* orthorhombic Hg2TeI2 (space group P212121): HSE06 hybrid DFT calculated minimum direct band gap 2.31 eV
* tetragonal Cs2CaSnCl6 (space group P4): HSE06 hybrid DFT calculated minimum direct band gap 3.40 eV, calculated energy gap including spin-orbit interaction 3.28 eV